Computed values

crystal & symmetry & experimental value & method & formation energy [eV/atom] \\
\hline
Bi2Y6TeSe3 & C2/m, No. 12 & - & r²SCAN+rVV10 & -1.65 \\
La2YPd4Ge3 & P-4m2 & - & r2SCAN meta-GGA & -0.90 \\
CrLi2O2F & P-3m1, No. 164 & - & r²SCAN+U & -2.67 \\
LaCa2GeN & P4/mmm, No. 123 & - & r2SCAN meta-GGA & -1.07 \\
Mn2Fr3I8 & R-3m, No. 166 & - & r²SCAN+U+rVV10 & -1.15 \\
Nb4Cr2Si5 & Ibam & - & r2SCAN meta-GGA & -0.53 \\
AuAg5Pd6 & C2/m, No. 12 & - & r2SCAN meta-GGA & -0.08 \\
InPd3Mg2Y3 & Amm2, No. 38 & - & r2SCAN meta-GGA & -0.76 \\
C18H16CoN14O2 & P-1 & - & r²SCAN+rVV10 & -0.03 \\
Ni2RhS4 & P-1 & - & r2SCAN meta-GGA & -0.49 \\
FeCa2B10 & Pbam, No. 55 & - & r2SCAN meta-GGA & -0.40 \\
Sr2Al2SiO7 & P21 & Sr2Al2SiO7 (P-421m): formation enthalpy -941.83 kcal/mol (298 K) & r2SCAN meta-GGA & -3.33 \\